Calculated properties

formula & space group & case & theory & result & experiment \\
\hline
Fe2OsAl & Imma & - & DFT-r2SCAN & density 10.53 g/cm³; energy above competing phases 79 meV/atom; cohesive energy 5.42 eV/atom; states at Fermi level 0.42 per eV per atom & - \\
LaF & P321 & - & DFT-r2SCAN & density 6.04 g/cm³; energy above competing phases 37 meV/atom; cohesive energy 5.37 eV/atom; states at Fermi level 0.31 per eV per atom & - \\
Mn4Fe3Sb3 & P-3m1 & - & r2SCAN+rVV10 & density 7.11 g/cm³; energy above competing phases 69 meV/atom; cohesive energy 3.78 eV/atom; states at Fermi level 0.60 per eV per atom & - \\
KCu2Cl4F & P-1 & - & DFT-r2SCAN & density 2.99 g/cm³; energy above competing phases 28 meV/atom; cohesive energy 3.16 eV/atom & - \\
ZrSnF8 & P4_2/m & - & DFT-r2SCAN & density 3.30 g/cm³; energy above competing phases 38 meV/atom; cohesive energy 4.89 eV/atom & - \\
Ag2Cu2O2(SeO3) & P-1 & - & r2SCAN+rVV10 & density 6.38 g/cm³; energy above competing phases 58 meV/atom; cohesive energy 3.77 eV/atom & - \\
PbZnO2(OH)2 & P2_1/c & - & r2SCAN+rVV10 & density 7.33 g/cm³; energy above competing phases -29 meV/atom; cohesive energy 3.84 eV/atom & - \\
Ru2AgGe & P1 & - & DFT-r2SCAN & density 10.62 g/cm³; energy above competing phases 70 meV/atom; states at Fermi level 0.46 per eV per atom & - \\
AlRuVO5 & P2_1/c & - & DFT-r2SCAN & density 5.67 g/cm³; energy above competing phases 17 meV/atom; cohesive energy 5.95 eV/atom & - \\
Ni2CuC2 & R-3m & - & DFT-r2SCAN & density 7.12 g/cm³; energy above competing phases 144 meV/atom; cohesive energy 5.54 eV/atom; states at Fermi level 0.56 per eV per atom & - \\
Bi4As2S3 & P-3m1 & - & r2SCAN+rVV10 & density 7.38 g/cm³; energy above competing phases 30 meV/atom; cohesive energy 3.08 eV/atom; states at Fermi level 0.10 per eV per atom & - \\
K2NaYAl2V8Si14O46 & P1 & - & r2SCAN+U+rVV10 & density 2.23 g/cm³; energy above competing phases 81 meV/atom & - \\
CoPtGa2O6 & Pnnm & - & r2SCAN+U & density 7.66 g/cm³; energy above competing phases 25 meV/atom & - \\
AgInO(AsO4) & P-1 & - & r2SCAN+rVV10 & density 5.78 g/cm³; energy above competing phases 62 meV/atom; cohesive energy 4.13 eV/atom & - \\
Zr3MoN5 & P-1 & - & r2SCAN+rVV10 & density 7.00 g/cm³; energy above competing phases 26 meV/atom; cohesive energy 6.90 eV/atom; states at Fermi level 0.06 per eV per atom & - \\
Cu5ScO4 & Pc & - & DFT-r2SCAN & density 6.19 g/cm³; energy above competing phases 58 meV/atom; cohesive energy 4.78 eV/atom; states at Fermi level 0.12 per eV per atom & - \\
Ag2SiO5 & P1 & - & DFT-r2SCAN & density 4.20 g/cm³; energy above competing phases 52 meV/atom; cohesive energy 4.24 eV/atom; states at Fermi level 0.12 per eV per atom & - \\
Ru2Be17 & R-3m & - & DFT-r2SCAN & density 3.61 g/cm³; energy above competing phases 10 meV/atom; cohesive energy 4.26 eV/atom; states at Fermi level 0.27 per eV per atom & Ru2Be17 (phase not stated): density = 3.54 g/cm³ (X-ray density) \\
Mn5Si3-type V5Si3 & - & - & DFT-r2SCAN & density 5.36 g/cm³; energy above competing phases 45 meV/atom; cohesive energy 5.25 eV/atom; states at Fermi level 0.56 per eV per atom & density = 5.27 g/cm³ (hexagonal, stabilized by carbon, boron or nitrogen) \\
CoRuO2(BO3) & P2_1/c & - & r2SCAN+U & density 4.97 g/cm³; energy above competing phases 108 meV/atom & - \\
MgTe & Pm-3n & - & r2SCAN+rVV10 & density 3.04 g/cm³; energy above competing phases 138 meV/atom; cohesive energy 3.05 eV/atom & MgTe (phase not stated): cohesive energy = 571 kJ/mol (heats of formation); MgTe (wurtzite, P63mc): density = 3.85 g/cm³ \\
Mn4Ir2AlB2 & Cmmm & - & DFT-r2SCAN & density 10.41 g/cm³; energy above competing phases 81 meV/atom; cohesive energy 5.29 eV/atom; states at Fermi level 0.32 per eV per atom & - \\
UMnIrSn & F-43m & no spin & DFT-r2SCAN & density 14.21 g/cm³; cohesive energy 4.70 eV/atom; states at Fermi level 1.343 per eV per atom & - \\
CuTiO2 & Cmcm & - & r2SCAN+U & density 5.04 g/cm³; energy above competing phases 138 meV/atom; states at Fermi level 0.13 per eV per atom & - \\
K2Na2Nb2VMoO12 & P4mm & without spin polarization & DFT-r2SCAN & density 4.30 g/cm³; cohesive energy 5.56 eV/atom; states at Fermi level 0.111 per eV per atom & - \\
ScGe & Cmcm & - & DFT-r2SCAN & density 5.12 g/cm³; energy above competing phases -41 meV/atom; cohesive energy 4.85 eV/atom; states at Fermi level 0.47 per eV per atom & - \\
AlGe2N3 & P-6m2 & - & DFT-r2SCAN & density 3.74 g/cm³; energy above competing phases 346 meV/atom; cohesive energy 4.58 eV/atom & - \\
K4MgTi4Te9 & P3m1 & - & DFT-r2SCAN & density 4.47 g/cm³; energy above competing phases 37 meV/atom; cohesive energy 3.48 eV/atom & - \\
BiRuTaO7 & Pnma & - & r2SCAN+rVV10 & density 8.22 g/cm³; energy above competing phases 40 meV/atom; cohesive energy 5.58 eV/atom & - \\
NaCaNb3W3O18 & P-3m1 & - & DFT-r2SCAN & density 5.59 g/cm³; energy above competing phases 119 meV/atom; cohesive energy 6.32 eV/atom & - \\
NiScAlS4 & P21/m & - & r2SCAN+rVV10 & density 3.01 g/cm³; energy above competing phases 63 meV/atom; cohesive energy 4.92 eV/atom & - \\
Ti16Os3Cu3Te2 & C2/m & - & HSE06+D3 & density 8.20 g/cm³; energy above competing phases 120 meV/atom & - \\